Simulation summary

1. LiNbO₃(001) slab (space group C2/c), 4.9-Å-thick slab: HSEsol electron affinity (EA) 2.88 eV [experimental value: LiNbO3 (R3c): electron affinity 1.5 eV]
2. CoPd₂Ni₃(010) slab (space group Amm2), 3.7-Å-thick slab: EAM (force field) surface energy per unit area 1.77 J/m²
3. alpha-quartz GeO₂ (space group P3₂21), neutral missing Ge atom (VGe), 27-atom host supercell, Ge-rich regime: DFT-PBE (remark: doubtful: it includes the strain energy of another functional's geometry) E_form 11.36 eV
4. Ti₄Si₃Ge (space group Fmmm), Ge-site Sb (SbGe), sublattice concentration 1/4: DFT-r2SCAN cell parameter a 7.278 Å, b-axis length 7.563 Å, lattice constant c 8.838 Å, doped-site bond distance d_avg, averaged over the 12 nearest neighbours 2.876 Å, ΔV_atom/V_atom 2.693 %